1. Nb2SiC (P63/mmc), neutral Si vacancy, Si-rich: DFT-r2SCAN formation energy E_f 1.70 eV
2. chalcopyrite Sb2SiZn, neutral zinc monovacancy, Zn-rich conditions: r2SCAN+rVV10 formation energy E_f 1.33 eV
3. CuAlO(AsO4) (P21/c), neutral O vacancy, O-rich: DFT-r2SCAN formation energy E_f 2.61 eV
4. gamma-GeSe4Sr2, neutral selenium monovacancy, Se-rich conditions: r2SCAN+rVV10 formation energy E_f 1.83 eV
5. PdCu (I41/amd), neutral Pd vacancy, Pd-rich: DFT-r2SCAN formation energy E_f 1.23 eV
6. InSe3Si (P-31m), neutral selenium monovacancy, Se-rich conditions: HSE06+D3 formation energy E_f 2.60 eV
7. AgGaSe3Zn (I-42d), neutral silver monovacancy, Ag-rich conditions: r2SCAN+rVV10 formation energy E_f 0.64 eV
8. BeRu2Ta (Fm-3m), neutral tantalum monovacancy, Ta-rich conditions: DFT-r2SCAN formation energy E_f 3.64 eV